Computed values

When the Y-Co-Ir compound YCoIr4 (Cmmm) (at 10 GPa) is calculated with r2SCAN+rVV10, the N(E) within ~0.2 eV of E_F is 1.198 states/eV per atom.

We ran r2SCAN meta-GGA on Pb4Au3SrBaAs (Pmm2) (on the lattice of BaSrAu3Al4As) (remark: doubtful) and found that its N(E) within ~0.2 eV of E_F is 0.302 states/eV per atom.